{"compound": "orthorhombic MgRhCuZn", "space_group": "Pmmm, orthorhombic", "method": "DFT (r2SCAN)", "atomic volume [Å3/atom]": 13.7}
{"compound": "B2 ZrCu", "method": "DFT (r2SCAN)", "atomic volume [Å3/atom]": 17.4}
{"compound": "cubic MgZrRhAl", "space_group": "F-43m, cubic", "method": "DFT (r2SCAN)", "atomic volume [Å3/atom]": 16.6}
{"compound": "triclinic Ag3Br2Cl2", "space_group": "P-1, triclinic", "method": "r²SCAN+rVV10", "atomic volume [Å3/atom]": 23.6}
{"compound": "SrLuCuSeS2", "space_group": "Cmcm", "method": "DFT (r2SCAN)", "atomic volume [Å3/atom]": 22.4}
{"compound": "rhombohedral Ta4V9", "space_group": "R-3m, rhombohedral", "method": "DFT (r2SCAN)", "atomic volume [Å3/atom]": 14.9}
{"compound": "monoclinic KLiTiS3", "space_group": "C2/c, monoclinic", "method": "DFT (r2SCAN)", "atomic volume [Å3/atom]": 22.1}
{"compound": "triclinic C14H17FO4", "space_group": "P-1, triclinic", "method": "r²SCAN+rVV10", "atomic volume [Å3/atom]": 8.3}
{"compound": "Ta4Nb3Pt", "space_group": "P4/mmm", "method": "DFT (r2SCAN)", "atomic volume [Å3/atom]": 17.5}
{"compound": "BaCu4Si2", "space_group": "Cmmm", "method": "DFT (r2SCAN)", "atomic volume [Å3/atom]": 17.9}
{"compound": "trigonal Rb3PbCu2F9", "space_group": "P-3m1, trigonal", "method": "DFT (r2SCAN)", "atomic volume [Å3/atom]": 15.8}
{"compound": "orthorhombic RuRh6Pt5", "space_group": "Immm, orthorhombic", "method": "DFT (r2SCAN)", "atomic volume [Å3/atom]": 14.3}
{"compound": "tetragonal Sc3Zr2Zn", "space_group": "P4/mmm, tetragonal", "method": "DFT (r2SCAN)", "atomic volume [Å3/atom]": 22.0}
{"compound": "tetragonal CaPdPtIn2", "space_group": "P4/nmm, tetragonal", "method": "DFT (r2SCAN)", "atomic volume [Å3/atom]": 22.0}
{"compound": "monoclinic MgPdAu", "space_group": "Cm, monoclinic", "method": "DFT (r2SCAN)", "atomic volume [Å3/atom]": 16.3}
{"compound": "orthorhombic Ca6Ga2Sn", "space_group": "Immm, orthorhombic", "method": "DFT (r2SCAN)", "atomic volume [Å3/atom]": 31.0}